With LC-ωPBE-D3(BJ)/SMD//B3LYP-D4, we obtain for Al–O bond scission in aqueous Al(OH)2(H2O)-OAl(OH)2(H2O), a molecular model of Al2O3, by H2O with the aid of NH3 (microsolvated by 3 additional H2O, c(etchant) = 1 mol/L, bond hydrolysis) (remark: this method missed its lab check; the change with temperature is unreliable; the metal has fewer neighbors than in many solids, so may react far more easily than its film; the metal may hold too few waters; ωB97M-V's barriers on metals are below measured ones; forms with a further bridge, which can be much lower, were left out) a log10 of the Eyring rate per bond in s⁻¹ (80 °C, 1 mol/L of etchant) of 6.7.